Computed values

r2SCAN run on Mo2C (space group Pbcn), (111) surface, ending in Mo over Mo, Mo and 2 C finished: surface energy = 2.73 J/m2
r2SCAN+U run on Sr2CrTaO6 (space group Fm-3m), (110) surface, ending in half a plane of O over Sr2CrTaO2 finished: surface energy = 1.63 J/m2
r2SCAN run on Föppl-structure Li₂O₂, (101̄2) facet, O termination above Li finished: surface energy = 1.06 J/m2
r2SCAN run on Ge₃Sc (space group Cmcm, No. 63), (010) facet, 2 Ge termination above Sc finished: surface energy = 1.32 J/m2
r2SCAN+rVV10 run on RbInS2 (space group C2/c), (110) surface, ending in In over 2 S and S finished: surface energy = 0.47 J/m2
r2SCAN run on C₄Hf₈N (space group R3̄m, No. 166), (101̄1) facet, a half layer of C termination above 4 Hf finished: surface energy = 2.95 J/m2
r2SCAN run on O₄RhSr₂ (space group I4₁/acd, No. 142), (101) facet, O termination above SrO and Rh finished: surface energy = 1.15 J/m2
r2SCAN run on Cu4SiP8 (space group I41/a), (110) surface, ending in Cu over P, Cu and P finished: surface energy = 0.93 J/m2